Calculated properties

SrPtGe3 [I4mm, tetragonal], biaxial ε∥ = -4.5%, (001) plane by DFT-r2SCAN => lattice parameter a 4.311 Å, lattice parameter c 10.57 Å, calculated density 8.465 g/cc, mean NN distance 2.627 Å, shortest Ge–X distance (X in the first shell) 2.473 Å, longest center-to-vertex distance in the Ge coordination polyhedron 2.665 Å [measured: unstrained SrPtGe3 (BaNiSn3 type, I4mm): a = 4.486, c = 10.136 Å (powder, X-ray Rietveld refinement)]
MoRe2B4 [Immm] by DFT-PBEsol => volume 9 Å³ per atom